Simulation summary

With r²SCAN, we obtain for the (112) surface of Nb2Mn (I4/mmm) (no spin) a work function φ of 3.44 eV.
Calculations on Mo$_{2}$Re$_{2}$H$_{3}$(021) surface (Pbam, orthorhombic) with r²SCAN yield a work function φ of 4.50 eV.